## amorphous SiO<sub>2</sub> surface bearing 4.1 OH groups per nm², reaction Mo(cht)(CO)3 → Mo(cht)(CO)2* + CO (Mo(cht)(CO)3 = tricarbonyl(cycloheptatriene)molybdenum) at a full inhibitor layer of (dimethylamino)trimethylsilane (bound by SiMe3(NMe2) + H* → SiC3H9* + C2H7N; 2.8 per nm²), supercell area 1.45 nm², p<sub>gas</sub> = 10 Pa
transition-state theory on HSE06-D3(BJ)//r2SCAN+rVV10 results
remark: not checked against measurements; a spectator ligand has slipped on or left its metal; from a constrained structure, not a true saddle; one patch of a glass that a learned potential made; the slab has a lower form; with estimated vibrations
log10 of the net rate per site in s⁻¹ at 150 °C, ignoring competing reactions: -29.8
log10 of the net rate per site in s⁻¹ at 250 °C, ignoring competing reactions: -24.4
log10 of the net rate per site in s⁻¹ at 350 °C, ignoring competing reactions: -20.6